Computed values

rev-vdW-DF2//r²SCAN+rVV10 gives the reaction Ru(tmm)(CO)3 → Ru(tmm)(CO)2* + CO* (Ru(tmm)(CO)3 = tricarbonyl(trimethylenemethane)ruthenium) at a full inhibitor layer of pentanenitrile (bound by BuCN → C5H8N* + ½ H2; 2.8 per nm²) on TiN (100), bare (A = 1.78 nm² per cell) (remark: not checked against measurements) an energy change of reaction from isolated reactants to adsorbed products of -0.01 eV.
rev-vdW-DF2//r²SCAN+rVV10 predicts that the reaction O-[C6H11]* + MoO2Cl2 → O-MoOCl2(O[C6H11])* at a full inhibitor layer of 3-hexyne (bound by hexyne + H* → C6H11*; 2.5 per nm²), less one molecule per cell, on amorphous HfO₂ surface with an OH density of 6.7 nm⁻² (A = 1.19 nm² per cell) (remark: not checked against measurements; one patch of a glass that a learned potential made) has an energy change of reaction from isolated reactants to adsorbed products of -0.64 eV.